Computed values

crystal; symmetry; theory; result
RbBiSeTe; R3m; GGA-PBEsol; "elastic constant C33 49.36 GPa; elastic constant C44 19.96 GPa; Poisson's ratio (Hill average) 0.267; longitudinal speed of sound in a polycrystal 2.973 km/s; transverse speed of sound in a polycrystal 1.676 km/s; elastic Debye temperature 170.6 K"
Ta₄W₅; C2/m; r²SCAN+D3(BJ)-ATM; theoretical band gap 0.00 eV